* Cu2SrSiSe4 (No. 23): r2SCANh calculated least direct gap 1.32 eV, density 4.92 g/cm³, energy above competing phases 40 meV/atom
* eta-AlF3: HSE06 calculated least direct gap 10.78 eV [expt.: AlF3 (R-3c): band gap 11.0 eV (approximate value)]